At the optB86b-vdW level, ordered Cs<sub>0.5</sub>Rb<sub>0.5</sub>BiS<sub>2</sub> (space group C2) (remark: doubtful: it includes the strain energy of another functional's geometry) shows a ΔE<sub>f</sub> of -0.8 eV/atom.
According to HSE03, Ni<sub>4</sub>PtZr (space group F-43m) (pressure: 5 GPa) (remark: without LO-TO splitting) has a highest optical phonon frequency at Γ of 389 cm^-1.
According to PET-OMat-S (machine-learned potential), Ru<sub>2</sub>MoTi<sub>3</sub> (space group P4/mmm) (in the unit cell of Zr<sub>3</sub>MoRu<sub>2</sub>) (remark: without LO-TO splitting) has a highest optical phonon frequency at Γ of 267 cm^-1.
According to SevenNet-l3i5 (machine-learned potential), SnBaLi<sub>2</sub>O<sub>4</sub> (space group I-42m) has a single-crystal elastic constant C44 of 25.36 GPa, a ν<sub>H</sub> of 0.308, a longitudinal sound speed in the polycrystalline material of 4.730 km/s, a polycrystalline shear wave velocity of 2.489 km/s and a θ<sub>D</sub>^el of 338.9 K.
At the r2SCAN level, TlPtTa (space group F-43m) shows a volume of 21 Å^3/atom.
According to PET-OMat-S (machine-learned potential), Ni<sub>2</sub>NbSi<sub>2</sub> (space group P4/mbm) has a volume of 13 Å^3/atom.
According to r2SCAN, molybdenum mononitride (space group P6<sub>3</sub>/mmc) (+1% axial strain in the [0001] direction) has an average transverse strain of -0.255 %.
At the PET-OMat-S (machine-learned potential) level, InV<sub>6</sub>Sb (space group Pm-3) shows a volume of 15 Å^3/atom.